DFT results

| crystal | space group | case | method | remark | result | observed |
|---|---|---|---|---|---|---|
| triclinic Mg4SnGeSi2N8 | No. 1 | - | r²SCAN | - | electron effective mass 0.32 electron masses | - |
| orthorhombic ScGaAlN3 | No. 44 | (010) slab, 4.4 Å slab | HSE | - | electron affinity 2.08 eV | - |
| YAl2 | Fd-3m | Ge substituting for Al, 1 in 16 | GGA-PBEsol | - | density of states within about 0.4 eV of the Fermi level 0.481 states/eV per atom | - |
| rhombohedral GeSb2Se2Te2 | No. 160 | chlorine atom occupying a selenium lattice site (6-fold site), 1/8 substitution | rev-vdW-DF2 | - | lattice constant a 4.166 Å; lattice constant c 39.99 Å; mean distance from the doped site to its 6 nearest neighbours 3.081 Å; change in volume per atom 0.505 % | - |
| hexagonal HgZnSe2 | No. 186 | - | GGA-PBEsol | without LO-TO splitting | highest zone-center phonon 227 cm⁻¹ | - |
| MoPt2-type VPt2 | Immm | (110) surface, 8.9 Å film | PW91+SOC | doubtful: it includes the strain energy of another functional's geometry | surface energy 1.92 J/m² | - |
| MoWN2 | P3m1 | Cr substituting for W (site 1 of 2), 1 in 8 | RPBE | doubtful: it includes the strain energy of another functional's geometry | substitution energy -0.48 eV | - |
| orthorhombic KCl | No. 71 | sulfur atom occupying a chlorine lattice site, -1% (110) epitaxial strain, dopant fraction 1/16 | PBE0 | - | computed widest gap near the Fermi level 3.263 eV; computed gap between filled and empty levels 2.830 eV; net spin moment of the cell 1 μB; largest spin moment on one atom 0.512 μB | undoped KCl (rocksalt, Fm-3m): band gap 8.4 eV |
| Sb2SeTe2 | R3m | sheet, 1 layer | PBE+D3(BJ) | - | mean distance to the nearest neighbour 2.947 Å; height between the outermost atoms 7.287 Å; lattice constant a 4.157 Å | - |
| tetragonal Zn2SeS | No. 115 | - | PET-MAD-S 1.6 (machine-learned potential) | - | volume 21.1 Å³ per atom | - |
| monoclinic Mg2CdO3 | No. 12 | - | vdW-DF | - | computed widest gap near the Fermi level 2.200 eV; computed gap between filled and empty levels 2.200 eV | - |
| tetragonal Co2HfSi2 | No. 139 | neutral hydrogen interstitial, 25-atom host supercell, chemical potentials taken from the elemental phases | GGA-PBEsol | - | formation energy 0.50 eV | - |
| orthorhombic Ta2Nb2CN3 | No. 35 | - | GGA-PBE | - | density of states within about 0.4 eV of the Fermi level 0.354 states/eV per atom; energy of mixing from TaNbN2 and TaNbC2 in the Pmm2 structure -26.40 meV/atom | - |
| tetragonal PbF4 | No. 139 | 2D sheet, 1-layer | PBE0@PBE | doubtful: the k-points may have missed a band edge, or a crossing of bands | computed band gap 5.62 eV | - |
| monoclinic Sc3Al2N5 | No. 12 | - | GGA-PBE | - | computed widest gap near the Fermi level 0.463 eV; computed gap between filled and empty levels 0.463 eV | - |
| InAlPAs | P3m1 | Pb substituting for Al, 1 in 9 | GGA-PBEsol | - | lattice constant a 4.104 Å; lattice constant c 6.746 Å; mean distance from the doped site to its 4 nearest neighbours 2.745 Å; change in volume per atom 2.268 % | - |
| tetragonal scheelite BiVO4 | I41/a | neutral Bi vacancy, 24-atom cell | r²SCAN | - | mean outward shift of the defect site's first shell of neighbours 0.234 Å; largest shift of a host atom 0.657 Å | - |
| MgTiO3 | C2/m | (001) surface, 12.7 Å film | r²SCAN | - | computed band gap 3.36 eV | bulk MgTiO3 (R-3): band gap 3.7 eV (298 K) |
| monoclinic SnMoS4 | No. 8 | 2D sheet, 1-layer | DFT-LDA | - | density of states within about 0.2 eV of the Fermi level 0.327 states/eV per atom | - |
| monoclinic GaAlN2 | No. 8 | neutral vacancy on the aluminum sublattice (site 1 of 2), -3.6% biaxial strain in the (100) plane (hexagonal {0001}), 32-atom supercell, referenced to the pure elements | MACE-MPA-0 (machine-learned potential) | - | formation energy 8.61 eV | - |
| Y2LuScO6 | P3m1 | - | GGA-PBE | - | lattice constant a 3.573 Å; lattice constant c 11.59 Å | - |
| cubic Cs2ScInF6 | No. 225 | - | GGA-PBE | - | longitudinal speed of sound in a polycrystal 3.256 km/s; transverse speed of sound in a polycrystal 1.574 km/s; elastic Debye temperature 190.4 K | - |
| L12 Zr3Al | - | (111) slab, 10.0 Å slab | GGA-PBEsol | - | mean distance to the nearest neighbour 2.974 Å; distance between the film's outermost nuclei 7.494 Å; shortest distance between two atoms 2.939 Å | - |
| trigonal InGaSb2 | No. 156 | - | GGA-PBEsol | doubtful | elastic constant C44 19.37 GPa; Poisson's ratio (Hill average) 0.278; Vickers hardness (empirical estimate) 3.622 GPa; longitudinal speed of sound in a polycrystal 3.720 km/s; transverse speed of sound in a polycrystal 2.064 km/s; elastic Debye temperature 216.6 K | - |